DFT results

rSCAN run on ordered GaTe0.5Se0.5, 2D sheet (remark: doubtful) finished: electron affinity χ = 4.13 eV
LAK run on Sb2SeS2, sheet, +3% biaxial strain in its plane finished: electron affinity χ = 4.33 eV